LiCdCl3 [No. 36], with the lattice vectors of LiZnCl3 by rev-vdW-DF2 => calculated smallest direct gap 3.202 eV
Ni2ZrSnO6 [No. 146], (0001)-layered antiferromagnetic order by hybrid DFT (HSE06) => calculated smallest direct gap 4.747 eV, largest spin moment on one atom 1.695 μB
CB4Cl6O [No. 160] by evGW0@PBEsol => calculated smallest direct gap 7.345 eV
SrLa2SnO6 [No. 148] by SG4 => calculated smallest direct gap 4.213 eV